According to PBE, orthorhombic ordered Ge0.5Si0.5O2 (space group Cmmm) ([001], [100] shear strain component = +1.12%) has an energy relative to the unstrained structure of 0.717 meV atom⁻¹ and a shearing stress of 2.300 GPa.